Calculated properties

| Formula | Symmetry | System | Theory | Remark | Result |
|---|---|---|---|---|---|
| Bi10Mo3O24 | C2 | - | DFT-r2SCAN | - | ΔEf -1.63 eV atom⁻¹ |
| 2H-MoS2 | P63/mmc | interstitial Zn | r²SCAN+rVV10 with HSE06 band edges | further charges may be stable | zero-phonon line (ZPL) for hole capture at q = 0 0.85 eV; Franck–Condon relaxation energy on hole trapping by the 0 charge state 0.03 eV; PL peak position for radiative hole capture by the 0 charge state 0.82 eV; luminescence band width at 300 K for capture of a hole by the defect with charge 0 0.09 eV |
| ordered In0.2Al0.8Sb | Imm2 | Sb-on-In antisite defect (SbIn) | DFT-HSE06 | further charges may be stable | (+2/+1) charge transition level above the VBM 0.37 eV; (+2/+1) charge transition level below the CBM 1.23 eV; (+1/0) charge transition level above the VBM 0.75 eV; (+1/0) charge transition level below the CBM 0.85 eV; (0/−2) charge transition level above the VBM 1.58 eV; (0/−2) charge transition level below the CBM 0.02 eV |
| half-Heusler ScAuSn | F-43m | (100) surface, ending in half a plane of Au over ScSn, from the bulk band edges | DFT-r2SCAN | - | EA 3.85 eV |
| C14H14CoN8O2 | P21/c | - | r²SCAN+rVV10 | - | bulk interlayer spacing 11.45 angstrom; distance of closest approach between atoms of different layers 2.35 angstrom |
| Be5Te3Se2 | I-4m2 | Sb on Te's site, site 2c at 0 0.5 0.25 | r²SCAN with HSE06 band edges | further charges may be stable | (0/−1) charge transition level above the VBM 0.85 eV; (0/−1) charge transition level below the CBM 1.81 eV |
| PuIBrF | R3m | - | r²SCAN+rVV10 | - | exfoliation energy normalised by in-plane area 13.0 meV/Å²; exfoliation energy per atom 49 meV atom⁻¹; work function difference ΔΦ between the two faces of the monolayer 0.04 eV |
| Rb5GeP3 | Pnma | (101) face, outermost layer RbP, subsurface 2 Rb, from the bulk band edges | r²SCAN+rVV10 | - | EA 1.66 eV |
| Sr3La(CN2)2F5 | Cm | Sr migration by the interstitial mechanism, charge: 2, path: the easiest | HSE06 on a learned potential's paths | - | migration energy 0.93 eV |
| monoclinic HfO2 | - | S-W pair (SO–WHf) | DFT-HSE06 | a level of S_O–W_Hf may be missing | metastable (+5/+4) charge transition level above the VBM 0.52 eV; metastable (+5/+4) charge transition level below the CBM 5.17 eV; metastable (+4/+3) charge transition level above the VBM 1.90 eV; metastable (+4/+3) charge transition level below the CBM 3.78 eV; metastable (+3/+2) charge transition level above the VBM 1.08 eV; metastable (+3/+2) charge transition level below the CBM 4.60 eV |
| NiPt0.25Fe0.75 | P4/mmm | random solid solution | DFT-r2SCAN | - | ΔEf -0.14 eV atom⁻¹ |
| Ba6Te3SeS2 | C2/m | Ba vacancy, site 8j at 0.25 0.33 0.73 | r²SCAN+rVV10 with HSE06 band edges | - | zero-phonon line (ZPL) for electron capture at q = -1 1.47 eV; dFC (electron capture, initial charge state -1) 0.40 eV; mean energy of the phonons coupled to electron capture by a center of charge -1 14 meV; lower-bound estimate of the Huang–Rhys parameter S for electron trapping in charge state -1 27.7; configuration-coordinate crossing-point barrier for electron capture by the -1 charge state 0.73 eV; PL peak position for radiative electron capture by the -1 charge state 1.08 eV |